r2SCAN+rVV10//rev-vdW-DF2 predicts that BH3 adsorbed on Ru(0001) precovered with 2.5 acac per nm² (1.59 nm² cell, acac: acetylacetonate) (remark: the same calculation in rev-vdW-DF2 missed its lab check on clean surfaces; the clean surface's cell may differ in width) has a weakening of adsorption relative to the clean surface (positive if weaker) of 0.11 eV.

RPBE//rev-vdW-DF2 predicts that N2H4(a) → 2 NH2(a) over Cu(111) has a forward barrier E_a,fwd, referenced to the adsorbed reactant of 0.98 eV and a TS energy vs. gas-phase reactant of 0.78 eV.

r2SCAN ΔSCF predicts that an O atom (of a hydroxyl; neighbours Ga at 1.96 Å (which has 3 O), Zn at 1.99 Å (4 O), In at 2.30 Å (5 O); H at 1.035 Å; 1.04 Å from the defect) at an O vacancy holding two H (charge +2; as one H on metal and a hydroxyl; the missing O was bonded to 2 In and 2 Ga; nearest metals Ga at 1.8 Å, Ga at 2.2 Å, In at 2.4 Å, In at 2.5 Å and Zn at 3.5 Å) in a-In–Ga–Zn–O with cation ratio In:Ga:Zn = 4:2:3 (remark: a learned potential made the glass; without the cell's charged background, about 0.2 eV higher per unit of positive charge) has an O 1s binding energy relative to the average for oxygen in the defect-free film of 1.89 eV.

r2SCAN + Boltzmann transport with a constant mean free path predicts that Sr3Al2Sn2 in Immm, #71 (r2SCAN structure, axes a < b < c) (remark: this method missed its lab check; a component's sign depends on the scattering that is assumed; the bands' parts of the mean Hall coefficient nearly cancel, so unequal scattering could change even its sign; so anisotropic that a polycrystal's value can lie far from the mean) has an ordinary Hall effect (OHE) coefficient in a weak a-axis magnetic field at 295 K (negative for electrons) of -2.85 ×10⁻¹⁰ m³/C, an ordinary R_H at 295 K (H ∥ b, low-field limit, negative if electron-like) of 0.439 ×10⁻¹⁰ m³/C, a low-field ordinary Hall coefficient R_H at 295 K for B ∥ c of 2.92 ×10⁻¹⁰ m³/C and a 295 K ordinary Hall coeff. (low field, avg. over directions, − for electrons, + for holes) of 0.171 ×10⁻¹⁰ m³/C.

DFT (r2SCAN) predicts that Al replacing Mo at the (114)[1-10] STGB in C11b MoSi2 (substituting on the most open Mo site, one solute atom per 0.81 nm²) (remark: not checked against measurements) has a bulk-to-segregation-site energy difference for the solute, substitutional in bulk MoSi2 as reference (negative = exothermic segregation) of -1.80 eV.

DFT (r2SCAN) gives Tc on Si's site in 4H-SiC in P63mc (in its lowest form at each charge) (remark: not checked against measurements) a trap level E_t − E_v (+/0) of 1.37 eV, a pressure derivative of the (+1/0) level position above the valence-band maximum of 5 meV/GPa and a pressure coefficient of the energy separation from the (+1/0) level up to the CBM of -3 meV/GPa.

ωB97M-V//r2SCAN+rVV10 gives the etch step (*Si)SiF3 + HF(g) → *SiH + SiF4(g) (HF breaking the last Si-Si back bond; once the site has reacted with 2 HF) on Si(111) capped by a monolayer of H, one on each topmost Si (1.15 nm² cell) (remark: not checked against measurements) an adsorption energy of the reactant in the initial state, negative when bound of -0.23 eV, a reaction energy ΔE = E(separated products) − E(separated reactants) of -1.70 eV, a reaction energy with products still adsorbed, relative to the separated reactants of -2.00 eV and an E_des(product) of 0.31 eV.

r2SCAN+rVV10 predicts that one HF molecule in amorphous SiO2 (at one cell's lowest site, centred 2.49 Å from the nearest atom of the undisturbed glass, closest contact H to O 1.60 Å, at rest) (remark: a learned potential made the glass) has a net charge of the molecule from Bader analysis of -0.04 e, a molecular bond length d of 0.958 Å, a maximum host-atom displacement of 0.12 Å and an energy cost of deforming the glass of 0.10 eV.